| Crystal | Space group | System | Theory | Result |
|---|---|---|---|---|
| orthorhombic Li4Ca(BO3)2 | Pnnm | - | G0W0@r2SCAN, before the exciton | one-shot GW bandgap before subtracting the exciton binding energy 8.21 eV |
| orthorhombic SrCa(CO3)2 | Pmc21 | (1 1 0) surface | r²SCAN | surface energy per unit area 0.6 J/m^2 |
| Hf2N | Pnnm | - | r²SCAN | E_f -1.4 eV atom⁻¹ |
| monoclinic In3AsTe3 | Cm | - | r2SCAN+rVV10 | density 5.68 g/cm3; energy relative to competing phases 9 meV atom⁻¹; E_coh 3.04 eV atom⁻¹ |
| Cu2Al2Te3Se | C2 | - | HSE06+D3 | net magnetization 0.0 μ_B/atom |
| monoclinic strontium iron germanide (SrFe2Ge2) | C2/m | - | r²SCAN | K_0 68 GPa |
| Cs6OCl4 | R-3c | - | HSE06 | net magnetization 0.0 μ_B/atom |
| tetragonal Th5PSe4 | I4/m | - | derived from the RPA on the volume (on r2SCAN's orbitals) | thorium mass per unit volume (RPA) 7.53 g/cm3 |